DFT results

crystal; system; method; remark; Φn(P away from electrode) − Φn(P toward electrode) [eV]
a shorted capacitor of polar (Pca21) Hf0.5Zr0.5O2 (001) between W(110) electrodes; 8 cation planes thick, ordered alloy, bcc W strained to fit the film, abrupt single-domain model, polarization counted from cubic fluorite, with 1/2 H added for each outermost cation at its top interface, at the top electrode; LDA on r2SCAN+rVV10 geometries; "the same calculation in r2SCAN+rVV10 missed its lab check; includes any change in the interface's bonding"; -0.10
orthorhombic (Pca2_1) ZrO₂(001) ferroelectric capacitor with Mo(110) electrodes at zero bias; 8 cation planes thick, bcc Mo strained to fit the film, abrupt single-domain model, polarization counted from cubic fluorite, with 1/2 H added for each outermost cation at its top interface, at the bottom electrode; TASK on r2SCAN+rVV10 geometries; "the same calculation in r2SCAN+rVV10 missed its lab check; includes any change in the interface's bonding"; 0.03
metal-ferroelectric-metal stack of (001)-oriented Pca2_1 Hf₀.₅Zr₀.₅O₂ and Si-terminated CoSi₂(001) at zero bias; 8 cation planes thick, ordered alloy, fluorite-type CoSi2 strained to fit the film, abrupt single-domain model, polarization counted from cubic fluorite, with 1 O added for each outermost cation at its top interface, at the top electrode; LDA on r2SCAN+rVV10 geometries; "the same calculation in r2SCAN+rVV10 missed its lab check; the electrode is strained by up to 5.1%; an electrode reconstructed; includes any change in the interface's bonding"; 0.25
shorted capacitor of wurtzite AlN (0001) on Pt(111) and under Ti-ended TiN(111); 8 cation planes thick, fcc Pt and rock-salt TiN strained to fit the film, abrupt single-domain model, at the top electrode; PBEsol with a finer k-mesh on r2SCAN+rVV10 geometries; "the same calculation in r2SCAN+rVV10 missed its lab check; an electrode reconstructed; includes any change in the interface's bonding"; -0.34
a shorted capacitor of polar (Pca21) Hf0.5Zr0.5O2 (001) between Ta-ended TaN(111) electrodes; 8 cation planes thick, ordered alloy, rock-salt TaN strained to fit the film, abrupt single-domain model, polarization counted from cubic fluorite, with 1/2 O removed and 1/2 F added for each outermost cation at its top interface, at the bottom electrode; TASK on r2SCAN+rVV10 geometries; "the same calculation in r2SCAN+rVV10 missed its lab check; an electrode reconstructed; includes any change in the interface's bonding"; -0.99
a shorted capacitor of wurtzite AlN (0001) between Pd(001) electrodes; 8 cation planes thick, fcc Pd strained to fit the film, abrupt single-domain model; LDA on r2SCAN+rVV10 geometries; "the same calculation in r2SCAN+rVV10 missed its lab check; includes any change in the interface's bonding"; 0.46
(001)-oriented ferroelectric PbZr₀.₅Ti₀.₅O₃ film (P4mm) sandwiched between short-circuited TiC(001) electrodes; 17 cation planes thick, ending in PbO, ordered alloy, rock-salt TiC strained to fit the film, abrupt single-domain model; RPBE on r2SCAN+rVV10 geometries; "the same calculation in r2SCAN+rVV10 missed its lab check; the electrode is strained by up to 7.7%; a band edge is near the Fermi level in r2SCAN+rVV10, so carriers may spill into the film; includes any change in the interface's bonding"; 1.37
shorted metal/ferroelectric/metal capacitor with a tetragonal PbTiO₃ (001) film (space group P4mm) between a SrO-ended SrRuO₃(001) bottom contact and a Pd(001) top contact; 17 cation planes thick, ending in TiO2, cubic perovskite SrRuO3 and fcc Pd strained to fit the film, abrupt single-domain model, at the bottom electrode; LDA on r2SCAN+rVV10 geometries; "the same calculation in r2SCAN+rVV10 missed its lab check; sensitive to spin; a band edge is near the Fermi level in r2SCAN+rVV10, so carriers may spill into the film; carriers spilled into the film in r2SCAN+rVV10, so barriers and fields reflect a pinned band edge, not the interface; includes any change in the interface's bonding"; 1.41
a shorted capacitor of tetragonal (P4mm) PbZr0.5Ti0.5O3 (001) between Ni(001) electrodes; 17 cation planes thick, ending in PbO, ordered alloy, fcc Ni strained to fit the film, single domain; RPBE on r2SCAN+rVV10 geometries; "the same calculation in r2SCAN+rVV10 missed its lab check; an interface reacted; includes any change in the interface's bonding"; 0.17
(001)-oriented ferroelectric BaTiO₃ film (P4mm) sandwiched between short-circuited VN(001) electrodes; 17 cation layers, BaO termination, rocksalt VN electrodes strained to the film's in-plane lattice, abrupt interfaces, single domain; r2SCAN+rVV10; "this method missed its lab check; carriers spilled into the film in r2SCAN+rVV10, so barriers and fields reflect a pinned band edge, not the interface; electrons in the film probably pin an interface's barrier; includes any change in the interface's bonding"; -0.47
HfN/o-ZrO₂/HfN stack in short circuit ((001)-oriented Pca2_1 film, N-terminated (111) electrodes); d = 8 cation planes, B1-phase HfN strained to be commensurate with the film, one domain, abrupt junctions, P referred to the cubic fluorite parent phase; PBEsol on r2SCAN+rVV10 geometries; "the same calculation in r2SCAN+rVV10 missed its lab check; an electrode reconstructed; includes any change in the interface's bonding"; -0.15
(0001)-oriented wurtzite Al₀.₈₆B₀.₁₄N between short-circuited tantalum-terminated TaN(111) electrodes; monodomain ordered-alloy slab of 8 cation planes, minority cations forming zigzag chains, NaCl-structure TaN strained to be commensurate with the slab; PBEsol with a finer k-mesh on r2SCAN+rVV10 geometries; "the same calculation in r2SCAN+rVV10 missed its lab check; an interface reacted; includes any change in the interface's bonding"; -0.08
orthorhombic (Pca2_1) Hf₀.₅Zr₀.₅O₂(001) ferroelectric capacitor with Mo(110) electrodes at zero bias; 8 cation planes thick, ordered alloy, bcc Mo strained to fit the film, abrupt single-domain model, polarization counted from cubic fluorite, with Al in place of the metal of the electrode's first plane at its top interface, at the top electrode; PBEsol with a finer k-mesh on r2SCAN+rVV10 geometries; "the same calculation in r2SCAN+rVV10 missed its lab check; an electrode reconstructed; includes any change in the interface's bonding"; 0.63
(0001)-oriented wurtzite Al₀.₈₆Sc₀.₁₄N between short-circuited vanadium-terminated VN(111) electrodes; film thickness 8 cation planes, less abundant cation ordered in zigzag chains, rock-salt-structured VN strained in-plane to match the film, atomically sharp interfaces, single-domain state; RPBE on r2SCAN+rVV10 geometries; "the same calculation in r2SCAN+rVV10 missed its lab check; includes any change in the interface's bonding"; -0.88
short-circuited Pt(111)/Hf₀.₅Zr₀.₅O₂(111)/Pt(111) capacitor with the film in the ferroelectric Pca2_1 phase; 6 cation planes thick, ordered alloy, fcc Pt strained to fit the film, abrupt single-domain model, polarization counted from cubic fluorite, with 1/2 O added for each outermost cation at its top interface, at the top electrode; PBEsol on r2SCAN+rVV10 geometries; "the same calculation in r2SCAN+rVV10 missed its lab check; an electrode reconstructed; includes any change in the interface's bonding"; -0.36
short-circuited Ir(111)/Hf₀.₅Zr₀.₅O₂(111)/Ir(111) capacitor with the film in the ferroelectric Pca2_1 phase; 6 cation planes thick, ordered alloy, fcc Ir strained to fit the film, abrupt single-domain model, polarization counted from cubic fluorite, with 1 O removed for each outermost cation at its top interface, at the bottom electrode; RPBE on r2SCAN+rVV10 geometries; "the same calculation in r2SCAN+rVV10 missed its lab check; includes any change in the interface's bonding"; -0.19
(0001)-oriented wurtzite ZnO between short-circuited carbon-terminated TaC(111) electrodes; 8-cation-layer monodomain film, abrupt interfaces, NaCl-type TaC strained to match; PBEsol on r2SCAN+rVV10 geometries; "the same calculation in r2SCAN+rVV10 missed its lab check; carriers spilled into the film in r2SCAN+rVV10, so barriers and fields reflect a pinned band edge, not the interface; includes any change in the interface's bonding"; -1.47
short-circuited capacitor of tetragonal P4mm PbZr₀.₅Ti₀.₅O₃(001) with Ni-terminated NiAl(001) electrodes; 16 cation planes thick, ending in (Zr,Ti)O2 below and PbO above, ordered alloy, CsCl-type NiAl strained to fit the film, abrupt single-domain model, at the top electrode; PBEsol on r2SCAN+rVV10 geometries; "the same calculation in r2SCAN+rVV10 missed its lab check; carriers spilled into the film in r2SCAN+rVV10, so barriers and fields reflect a pinned band edge, not the interface; includes any change in the interface's bonding"; 0.86
a shorted capacitor of polar (Pca21) HfO2 (001) between W(110) electrodes; 8 cation planes thick, bcc W strained to fit the film, abrupt single-domain model, polarization counted from cubic fluorite, with 1 O added for each outermost cation at its top interface, at the bottom electrode; LDA on r2SCAN+rVV10 geometries; "the same calculation in r2SCAN+rVV10 missed its lab check; includes any change in the interface's bonding"; -0.50
orthorhombic (Pca2_1) Hf₀.₅Zr₀.₅O₂(001) ferroelectric capacitor with Al(110) electrodes at zero bias; 8-cation-layer film, cation-ordered, fcc Al electrodes strained to the film's lattice, monodomain, sharp interfaces, polarization referenced to the cubic fluorite phase; LDA on r2SCAN+rVV10 geometries; "the same calculation in r2SCAN+rVV10 missed its lab check; the electrode is strained by up to 6.9%; an electrode reconstructed; includes any change in the interface's bonding"; -0.42